Calculations on OH* dissociation to H* and O* on the Co(0001) surface with harmonic transition-state theory on optB88-vdW//rev-vdW-DF2 (remark: the same calculation in rev-vdW-DF2 missed its lab check on barriers) yield a log10(k_f/s⁻¹) at 200 °C of 3.6, a log10(k_f/s⁻¹) at 300 °C of 5.2, a log10(k_f/s⁻¹) at 400 °C of 6.4 and a log10 of the reverse rate constant in s⁻¹ at 300 °C, per site at unit coverages of 2.3.
With harmonic transition-state theory on r2SCAN+rVV10//rev-vdW-DF2, we obtain for the reaction Ru(cymene)(tmm)* → Ru(cyclo[C(CH(CH3)2)CHCHC(CH2)CHCH])(tmm)* + H* on Ru(0001) precovered with 10.1 H per nm² (1.59 nm² cell, cymene: p-cymene, tmm: trimethylenemethane) (remark: the same calculation in rev-vdW-DF2 missed its lab check on clean surfaces' barriers; the search may have missed a lower arrangement of the layer; may be too fast, as any rise to the separated fragments isn't counted) a log10(k_f/s⁻¹) at 200 °C of 12.0, a log10(k_f/s⁻¹) at 300 °C of 12.2 and a log10(k_f/s⁻¹) at 400 °C of 12.3.
With harmonic transition-state theory on rev-vdW-DF2, we obtain for the reaction Mo(CH2CCH2)Cp(CO)2* → MoCp(CO)2* + CH2CCH2* on Mo(111) (remark: this method missed its lab check on barriers) a log10(k_f/s⁻¹) at 200 °C of 6.3, a log10(k_f/s⁻¹) at 300 °C of 7.5, a log10(k_f/s⁻¹) at 400 °C of 8.3 and a log10 of the reverse rate constant in s⁻¹ at 300 °C, per site at unit coverages of 4.5.
Calculations on CH2NH2* → CH2NH* + H* on Ni(111) with harmonic transition-state theory on optB88-vdW//rev-vdW-DF2 (remark: the same calculation in rev-vdW-DF2 missed its lab check on barriers) yield a log10(k_f/s⁻¹) at 200 °C of 2.6, a log10(k_f/s⁻¹) at 300 °C of 4.5, a log10(k_f/s⁻¹) at 400 °C of 5.9 and a log10 of the reverse rate constant in s⁻¹ at 300 °C, per site at unit coverages of 4.4.
Calculations on MoI* + H* → Mo* + HI* on an Si-terminated Mo3Si(110) slab with harmonic transition-state theory on RPBE//rev-vdW-DF2 (remark: probably too high; no saddle, and the path may rise further) yield a log10 of the forward rate constant in site⁻¹ s⁻¹ at 200 °C and unit coverages of -5.0, a log10 of the forward rate constant in site⁻¹ s⁻¹ at 300 °C and unit coverages of -1.6, a log10 of the forward rate constant in site⁻¹ s⁻¹ at 400 °C and unit coverages of 0.8 and a log10 of the reverse rate constant in s⁻¹ at 300 °C, per site at unit coverages of 13.1.
With harmonic transition-state theory on rev-vdW-DF2, we obtain for the reaction Mo(N(CH3)2)2(NH)* → Mo(N(CH3)2)2N* + H* on Mo/N-terminated β-Mo2N(001) (remark: this method missed its lab check on barriers) a log10(k_f/s⁻¹) at 200 °C of 7.9, a log10(k_f/s⁻¹) at 300 °C of 9.0, a log10(k_f/s⁻¹) at 400 °C of 9.7 and a log10 of the reverse rate constant in s⁻¹ at 300 °C, per site at unit coverages of 3.1.
With harmonic transition-state theory on r2SCAN+rVV10//rev-vdW-DF2, we obtain for the decomposition of *CCC to *C2 and *C over PtSi(011) with Si termination (axis convention b < a < c) (remark: the same calculation in rev-vdW-DF2 missed its lab check on barriers; the surface itself rearranges; the barrier may be too low, as DFT didn't follow the whole path) a log10(k_f/s⁻¹) at 200 °C of -14.5, a log10(k_f/s⁻¹) at 300 °C of -9.6 and a log10(k_f/s⁻¹) at 400 °C of -6.1.
Calculations on the formation of Al(CH3CH(CH2)CH3)Br* and CH3CH(CH2)CH3* from Al(CH3CH(CH2)CH3)2Br* on the Al-terminated (110) facet of γ-phase TiAl with harmonic transition-state theory on optB88-vdW//rev-vdW-DF2 (remark: the same calculation in rev-vdW-DF2 missed its lab check on barriers) yield a log10(k_f/s⁻¹) at 200 °C of 12.2, a log10(k_f/s⁻¹) at 300 °C of 12.3, a log10(k_f/s⁻¹) at 400 °C of 12.4, a log10 of the reverse rate constant in s⁻¹ at 300 °C, per site at unit coverages of 10.0 and a log10 γ at 300 °C, γ = reaction probability per gas-surface collision of 0.0.